Computed values

Calculations on Zn_Ge in monoclinic VMo₄GeSi₂ [C2/c, monoclinic] (1 out of 4) with BEEF-vdW (remark: doubtful: it includes the strain energy of another functional's geometry) yield a substitution energy of 0.04 eV. With PBEsol, we obtain for the tetragonal UCuSb₂(101) surface [P4/nmm, tetragonal] (film 3.9 angstroms in thickness) a DOS within ~0.2 eV of EF of 2.106 states/eV per atom, a spin polarisation in the vicinity of the Fermi level of 84.22 % and a maximum local spin moment of 2.341 Bohr magnetons.